Calculated properties

formula & space group & case & theory & remark & result \\
\hline
Ti3Sn & Pm-3m & - & r2SCAN meta-GGA & - & Poisson's ratio (Voigt–Reuss–Hill average) 0.319 \\
MgHg₅SeTe₅ & P3m1, trigonal & -2.25% [11̄00] uniaxial strain, lateral dimensions fixed & r2SCAN meta-GGA & - & total energy per atom referenced to zero strain 3.409 meV atom⁻¹; uniaxial stress (+ tensile, − compressive) -1.454 GPa \\
MgPt₂Ni & P4/mmm, tetragonal & (001)-layered antiferromagnetic order & HSEsol & - & magnetic moment 0.0 Bohr magnetons per atom \\
InAl3P2As2 & Cmm2 & on the lattice of GaAl3P2As2 & HSE06 hybrid DFT & - & theoretical Eg 1.9 eV \\
Mg₃Cd₂HgTe₆ & Cm, monoclinic & [100] axis strained uniaxially by -3% & PET-MAD-S 1.6 (machine-learned potential) & - & V/N 34 Å^3/atom \\
ScMnAsO & P4/nmm, tetragonal & FM configuration & SCAN+rVV10 & doubtful & magnetic moment 0.5 Bohr magnetons per atom \\
Nb₂TiMo & P4/mmm, tetragonal & [001] axis strained uniaxially by +0.5% & v2-sregTM & - & theoretical Eg 0.0 eV \\
CaLaSe₂ & P4/mmm, tetragonal & ε_biax = -1.5% in the (001) plane & HSE06 hybrid DFT & - & V/N 27 Å^3/atom \\